Simulation summary

[DD-PBE0 on HSE06 geometries] wurtzite GaN (P63mc), Ge on Ga's site next to Mn on Ga's site, charge +1, spin 2, about C1 symmetry, nucleus: Ga with 4 N at 1.93 to 1.98 Å, 3.18 Å from the atom with the most spin (remark: the isotropic part lacks core polarization): isotropic ⁶⁹Ga hyperfine coupling a = 17.7 MHz, axial ⁶⁹Ga hyperfine coupling b (A∥ = a + 2b) = 0.98 MHz
[PBEsol on HSE06 geometries] beta-Ga2O3 (C2/m), In on Ga's site next to a vacancy of Ga, charge -2, spin 1/2, on the Ga site with 4 O at a mean 1.84 Å and the Ga site with 6 O at a mean 2.00 Å, about Cs symmetry, nucleus: Ga with 4 O at 1.83 to 1.87 Å, 3.23 Å from the atom with the most spin, mean of 2 alike (remark: the isotropic part lacks core polarization): isotropic ⁶⁹Ga hyperfine coupling a = -4.95 MHz, axial ⁶⁹Ga hyperfine coupling b (A∥ = a + 2b) = 0.39 MHz
[r2SCAN on HSE06 geometries] gallium phosphide (GaP), antisite Ga on the P sublattice, charge 0, spin 1, about C3v symmetry, nucleus: Ga with 4 P at 2.36 to 2.37 Å, 5.96 Å from the atom with the most spin, mean of 6 alike (remark: the ground state is unsure; the isotropic part lacks core polarization; in a test radical the isotropic part was over 25% off the all-electron value): isotropic ⁶⁹Ga hyperfine coupling a = 18.0 MHz, axial ⁶⁹Ga hyperfine coupling b (A∥ = a + 2b) = 3.13 MHz